Within rev-vdW-DF2 on r2SCAN+rVV10 geometries, one Ni atom on a free-standing 1H-MoTe2 sheet with an isolated Mo vacancy (remark: not checked against measurements; a trap on the path costs more to leave; assumes that the spin changes freely; this method shows no barrier at that structure) is found to have an E_b for penetration through the sheet, from the landing site of -0.03 eV.
Within optB88-vdW//rev-vdW-DF2, the elementary step N(CH3)2* + * → CH3NCH2* + H* on Mo(111) (remark: not checked against measurements) is found to have a surface reaction energy ΔE, each adsorbate in its own cell of -0.26 eV.
a free-standing (010) film of 6 cation layers cut from polar orthorhombic (Pca21) ZrO2 (polar axis c, at -3% biaxial strain, bare) was studied in r2SCAN+rVV10 (remark: not checked against measurements), where its projection of the mid-slab polar displacement onto its bulk direction, normalized by the bulk magnitude equals 76 %, its in-plane polar displacement of cations relative to anions at the film centre (magnitude) equals 0.281 Å and its size of the out-of-plane polar shift between the cation and anion sublattices in the middle of the film equals 0.004 Å.
The [001] step on the (110) surface of Al1 Ni1 (space group Pm-3m) (unreconstructed, one layer high, from the vicinal (430) surface with terraces 14.2 Å wide, lowest-energy edge termination in PBEsol at midway chemical potentials, whose least coordinated atom is Al with 8 neighbours, with 0.5 more Al atoms per period than the crystal and its terraces would have) was studied in r2SCAN+rVV10 on rescaled PBEsol geometries (remark: such dipoles came out smaller than the few measured ones), where its step-edge dipole p_step per unit cell along the step (positive if the work function drops) equals 0.279 D.
Within DFT (r2SCAN), a Ga atom (neighbours O at 1.80, 1.82 and 1.83 Å; nearest metal Zn at 3.11 Å; 1.75 Å from the defect) with the most spin in its sphere at an O vacancy (charge +1; the missing O was bonded to 1 In, 1 Ga and 2 Zn; nearest metals Ga at 1.8 Å, Zn at 2.1 Å, In at 2.3 Å, Zn at 2.7 Å and Ga at 3.5 Å) in a-InGaZnO4 (cooling rate 270 K/ps) (remark: a learned potential made the glass; it may ionize in a larger cell; this form is never the stable one in HSE06) is found to have a local s spin magnetization inside the PAW sphere of 0.053 electrons, a p-electron spin moment of the atom within its PAW sphere of 0.065 electrons and a net spin of d character in the atom's projector augmented-wave sphere of 0.011 electrons.
the gas-phase reaction SiH3(CH2tBu) → SiH3 + CH2tBu was studied in ωB97M-V//PBE0-D3(BJ), where its bond strength as the dissociation enthalpy at T = 298 K equals 362.2 kJ mol⁻¹, its reaction free energy at 298 K and 1 bar equals 308 kJ mol⁻¹, its reaction free energy at 500 K and 1 bar equals 271 kJ mol⁻¹ and its reaction free energy at 700 K and 1 bar equals 233 kJ mol⁻¹.
Within transition-state theory on r2SCAN+rVV10 (no better than guessing on published processes), the initial uptake of methoxo(methyl)bis(methylcyclopentadienyl)hafnium after the inhibitor butanethiol (100 Pa; a layer with a one-molecule gap in each cell wherever it stays) on clean copper (111) versus OH-terminated amorphous SiO2 (4.1 OH/nm²) (precursor at 10 Pa) (remark: this method missed its lab check on sticking probabilities; first steps on ideal surfaces, not a film's selectivity; one patch of a glass that a learned potential made; the reference surface relaxed to a lower form; the slab has a lower form; this approach missed its lab check on selectivity; uptake on Cu(111) is rough) is found to have a log10 of the Cu(111)/SiO2 uptake rate ratio at 150 °C of -37.8 and a log10 of the Cu(111)/SiO2 uptake rate ratio at 250 °C of -31.7.
2D GeSe (monolayer, SnS prototype) (at +2% strain along the zigzag axis with the other axis held, relaxed from a polar start) was studied in DFT (PBEsol) (remark: not checked against measurements), where its VBM relative to the vacuum level above equals -4.546 eV and its conduction band minimum relative to the top vacuum level equals -3.578 eV.
Within DFT (r2SCAN), Hf0.5Zr0.5O2:Ga,F (P21/c monoclinic) with 6.25% cation-site Ga and 3.12% anion-site F (stress-free, one quasi-random Hf15Zr15Ga2O62F2 cell) (remark: not checked against measurements) is found to have a pseudocubic short-axis length of 5.132 Å, a median of the three pseudocubic lattice parameters of 5.168 Å and a longest pseudocubic lattice parameter of 5.334 Å.
Within optB88-vdW//r2SCAN+rVV10, the reaction MoO2Br2 → MoO2Br* + Br* (with one of the surface's OH pulled off it and onto the Mo) on Cu2O(100) with 5.6 bridging OH per nm² (a model of copper's native oxide) (1.43 nm² cell) (remark: not checked against measurements) is found to have a reaction energy from the separated reactants to the adsorbed products of -1.64 eV.
Within DFT (r2SCAN), substitutional Mn on the Cu sublattice at the (211) twin boundary in θ-CuAl2 (most stable site, one solute atom per 0.74 nm²) is found to have a minimum Mn-Cu distance from the solute of 2.40 Å, a minimum Mn-Al distance from the solute of 2.47 Å, a Hirshfeld-projected local moment on the Mn impurity atom of 2.74 μB and a Mn solute Voronoi volume of 12.9 Å3.
Within rev-vdW-DF2, the reaction Ru(EtCp)(dmpd)* → Ru(cyclo[C(CHCH3)CHCHCHCH])(dmpd)* + H* on Ru(0001) precovered with 5.0 O per nm² (1.59 nm² cell, dmpd: 2,4-dimethylpentadienyl) (remark: this method missed its lab check on clean surfaces' barriers; the barrier may be too high, as the path starts above the reactants' lowest state; any barrier to entering the layer is left out) is found to have an E_TS relative to the gas-phase reactant of -0.84 eV.
The calcium-lithium pair (Ca_Ga–Li_Ga) in hexagonal GaN (charge -2, Cs symmetry) was studied in PBEsol at r2SCAN's lattice (remark: the defect has a further local mode, which wasn't calculated; further local modes may be missing), where its average distance between the defect Li atom and 4 neighboring N atoms equals 2.007 Å.
Within transition-state theory on HSE06-D3(BJ)//r2SCAN+rVV10, the reaction [C11H19O2]* + HfCl4 → Cl* + [C11H19O2]HfCl3* at a full inhibitor layer of 2,2,6,6-tetramethyl-3,5-heptanedione (enol) (bound by Hthd + OH* → C11H19O2* + H2O; 1.7 per nm²) on amorphous HfO2 with 6.7 OH/nm² (1.19 nm² cell, gas at 10 Pa) (remark: not checked against measurements; an unconfirmed saddle; in the adsorbed product the ligand only bridges to the surface; one patch of a glass that a learned potential made; the product can fall back, so it assumes a further step that takes 1 s; with estimated vibrations) is found to have a lg(r_net / s⁻¹) per site, competing pathways excluded, T = 150 °C of 1.3, a lg(r_net / s⁻¹) per site, competing pathways excluded, T = 250 °C of -1.5 and a lg(r_net / s⁻¹) per site, competing pathways excluded, T = 350 °C of -3.4.
Within r2SCAN+rVV10, a surface O atom (bonded to 3 Al, and to Hf of the adsorbate; 1.8 Å below the adsorbate-free surface's top heavy atom) beside intact adsorbed HfF4 on amorphous Al2O3 with 7.2 OH groups/nm² (coverage 0.90 per nm²) (remark: one small patch, and a learned potential made the glass; the surface is metastable, as it has a lower form; a bond of the surface opens) is found to have a shortest O–Al bond length of 1.85 Å, a largest bond length d(O–Al) of 1.93 Å and a d(O–Hf_ads) of 2.34 Å.
An O atom (bonded to 4 In; 2.79 Å from the defect) at interstitial H (charge -1; as H on metal; nearest metals In at 1.9 Å, In at 2.0 Å, Ga at 2.8 Å, Ga at 3.2 Å and In at 3.4 Å) in amorphous InGaO_x (In/Ga = 3/1) was studied in HSE06 on r2SCAN geometries (remark: such values missed their lab check; a learned potential made the glass; usually not the lowest form at this charge), where its ¹⁷O QCC (C_Q) equals -2.03 MHz.
an O vacancy in amorphous In-Ga-Zn oxide (In:Ga:Zn = 1:1:4) (156-atom sample no. 5, Fermi level at the conduction band minimum, against ½O2) was studied in HSE06 (relaxed in HSE06) (remark: a learned potential made the glass; not checked against measurements; corrected for the glass's own relaxation), where its formation energy of the energetically most favourable site, charge +2 equals 2.32 eV.
Within r2SCAN+rVV10, a Pca2_1 HfO2 (001) slab in vacuum (6 cation layers) (polar axis c, 1×2 cell, with 2 × (OH⁻ added on the positive face and H⁺ added on the negative face), doped with 1 Al for Hf and 1 F for O per 52 Å² cell, dopants in the outermost cation layer at the polarization's positive face) (remark: not checked against measurements) is found to have a solution energy (taking up corundum and HF and giving off monoclinic HfO2 and H2O) of -1.353 eV per Al.
Within DLPNO-CCSD(T)/CBS//B3LYP-D4 plus ωB97M-V/SMD solvation, aqueous-phase Si–Cl cleavage through NH3 attack on a Si(SiH3)3–Cl cluster representing silicon after halogen etching (3 further explicit waters, etchant at 1 mol/L, associative path) (remark: this method missed its lab check; no saddle was found, so a constrained structure stands in for it) is found to have a relative free energy of TS2 at 25 °C (Si-Cl cleavage, separated reactants taken as zero) of 54.7 kJ mol⁻¹.
a single gas-phase pair of neutral H and K atoms (lowest electronic state found, relative to the separate atoms) was studied in scalar-relativistic ωB97M-V (remark: not checked against measurements), where its interaction potential at an internuclear distance of 1.2 Å equals 3.747 eV, its interaction potential at an internuclear distance of 1.3 Å equals 2.207 eV, its interaction potential at an internuclear distance of 1.4 Å equals 1.019 eV, its interaction potential at an internuclear distance of 1.5 Å equals 0.111 eV, its interaction potential at an internuclear distance of 1.6 Å equals -0.573 eV and its interaction potential at an internuclear distance of 1.8 Å equals -1.437 eV.
Within HSE06-D3(BJ)//r2SCAN+rVV10, the etch step (*Ge)2(*GeH)GeF + HF(g) → (*Ge)(*GeH)GeF2 + *GeH (HF breaking the Ge-Ge back bond) on Ge(100)-(2×1):H with one H per dimer atom (1.28 nm² cell) (remark: r2SCAN+rVV10 missed its lab check on barriers) is found to have an activation energy E_a with respect to the adsorbed reactant state of 1.87 eV, an E_TS (relative to separated reactants) of 1.38 eV and an E_a (reverse) of 1.18 eV.
the reaction SiCl2OCH(CH2N(CH3)2)(CH3)* → dmap* + SiCl2* on Ni/Si-terminated NiSi(010) (axes b < a < c) (dmap: 1-dimethylamino-2-propoxide) was studied in r2SCAN+rVV10//rev-vdW-DF2 (remark: the same calculation in rev-vdW-DF2 missed its lab check; the surface itself rearranges), where its E_TS − E_IS, with the adsorbed reactant as initial state equals 0.73 eV.
The reaction Si-Si + H2O → Si-OH + H-Si of one molecule with one Si-Si bond in non-crystalline SiOₓ of composition x = 1.75 (Si40O70 cell) (at one 2.29 Å bond picked for a low transition state and as typical, with the attacked Si bonded to 3 O and 1 Si, and the leaving Si to 3 O and 1 Si at angles of 100°, 109° and 120° to the bond, in the product) was studied in r2SCAN+rVV10 (remark: the glass is a bond-switching model), where its QTAIM charge of the attacked Si center equals 3.25 e, its Bader charge q(Si) of the leaving atom equals 3.14 e, its partial charge (Bader) on the molecule's O equals -1.46 e and its transferred-H Bader charge equals -0.69 e.
the elementary step CH3C(N)NC(CH2)CHO* + O* → CH3C(N)NC(CH2)CO* + OH* on Cu(111) was studied in r2SCAN+rVV10//rev-vdW-DF2 (remark: the same calculation in rev-vdW-DF2 missed its lab check), where its E_a relative to separately adsorbed reactants equals 1.05 eV.